When VWMoSi$_{6}$ (space group Fmm2) is calculated with GGA-PBEsol, the V/N is 13.1 Å³ per atom. When IrPd2Ni5Si8 (space group Pm) (+0.75% uniaxial strain along [100]) is calculated with GGA-PBE, the unit-cell edge length a is 5.362 Å, the b-axis lattice constant is 3.379 Å, the length of lattice vector c is 11.74 Å, the crystal density is 7.205 g cm⁻³, the mean nearest-neighbor separation is 2.337 Å and the distance from iridium to the closest atom in its first coordination shell is 2.398 Å. We ran GGA-PBEsol on RePdAgIn (space group F$\bar{4}$3m) (at a pressure of 4 GPa) and found that its V/N is 16.2 Å³ per atom. When Na$_{2}$Y$_{2}$V$_{3}$O$_{10}$ (space group I4/mmm) is calculated with PBE+U, the net magnetic moment μ is 0.18 μB per atom. We ran LDA on Al$_{3}$B$_{5}$As$_{8}$ (space group Pm) (at a pressure of 2 GPa) and found that its density of states within about 0.4 eV of the Fermi energy is 0.184 states/eV per atom. We ran LDA (VWN) on Ti$_{2}$N$_{2}$IBr (space group Pmm2) and found that its calculated energy band gap is 0.00 eV. We ran r²SCAN on GaIn2BP4 (space group Pm) and found that its m$_{h}$* (harmonic average over directions) is 0.248 m0. We ran GGA-PBE on ZrSnGe2O8 (space group Cmmm) and found that its m$_{h}$* (harmonic average over directions) is 1.691 m0. When SnHfO$_{4}$ (space group Cmmm) is calculated with HSEsol, the calculated minimum direct energy gap is 3.963 eV. When Ta2VC3 (space group Immm) is calculated with MACE-MPA-0 (machine-learned potential), the enthalpy of formation is -0.57 eV per atom. When Cd4STe2Se (space group Pmm2) is calculated with LDA, the enthalpy of formation is -0.46 eV per atom. We ran GGA-PBEsol on EuCdZnP$_{2}$ (space group P3m1) and found that its V/N is 20.5 Å³ per atom. When Ti$_{4}$GaC$_{2}$Bi (space group P$\bar{6}$m2) is calculated with PET-OMat-S (machine-learned potential), the V/N is 15.0 Å³ per atom. When Li$_{8}$SiGeO$_{8}$ (space group Amm2) (-1.6% [010] uniaxial strain) is calculated with GGA-PBEsol (remark: doubtful), the m$_{h}$* (harmonic average over directions) is 2.242 m0. When InB6P7 (space group Fmm2) is calculated with PBE+D3(BJ), the crystal density is 2.810 g cm⁻³, the mean nearest-neighbor separation is 1.884 Å, the unit-cell edge length a is 6.950 Å, the b-axis lattice constant is 23.55 Å, the length of lattice vector c is 5.726 Å and the d$_{avg}$ (P site to first-shell neighbours) is 1.867 Å. We ran rVV10 on Ti$_{2}$Si$_{4}$C$_{5}$ (space group R$\bar{3}$m) and found that its calculated energy band gap is 0.00 eV. We ran GGA-PBEsol on a 2D form of W$_{2}$MoS$_{4}$Se$_{2}$ (biaxially strained in plane by -3%) (remark: doubtful) and found that its ionization potential is 5.76 eV. When MgMnSeTe (space group Pmm2) is calculated with PBE0, the net magnetic moment μ is 0.00 μB per atom. When SnPb$_{3}$Se$_{4}$ (space group Cmmm) (-0.75% (001) biaxial strain) is calculated with GGA-PBE, the distance from selenium to the furthest atom in its first coordination sphere is 3.115 Å and the lattice strain Δd/d$_{0}$ of the (001) planes is 0.599 %. We ran PBE+U on a 2D form of NiO (nickel monoxide) (remark: doubtful: the run may have ended in a false, metastable or unconverged electronic or spin state) and found that its density of states within about 0.2 eV of the Fermi energy is 0.473 states/eV per atom, its spin polarization ratio near the Fermi energy is -45.46 % and its maximum local spin moment is 1.117 Bohr magnetons. When ScGe2TaO6 (space group Amm2) is calculated with r²SCAN, the calculated energy band gap is 3.33 eV. We ran LDA on GeBi$_{2}$Te$_{4}$ (space group R$\bar{3}$m) (+1% (0001) biaxial strain) and found that its average electron effective mass is 0.12 m0. When La$_{2}$NiLiSb$_{4}$ (space group P$\bar{4}$m2) is calculated with GGA-PBEsol, the enthalpy of formation is -0.85 eV per atom. We ran GGA-PBE on Pt$_{2}$Fe$_{3}$ (space group I4/mmm) and found that its net magnetic moment μ is 1.82 μB per atom.